DFT results

formula	space group	system	functional	remark	magnetic moment [μB/atom]
CoY4O7	P-1	-	PBE+U	-	0.00
Al2CoPt	Fm-3m	-	PBEsol	-	0.24
Ni2KF6	C2/c	-	PBE+U	-	0.00
MnNb2B2	P4/mbm	-	PBE	-	0.08
CoCrBr4	Cmmm	at p = 6 GPa	PBEsol	-	0.17
VHf2Y	Pmm2	-	LDA (VWN)	-	0.28
HfMn5O6	P-6	-	PBE	not the ground state	1.70
MnCd2SiO6	Fm-3m	-	PBEsol	not the ground state	0.30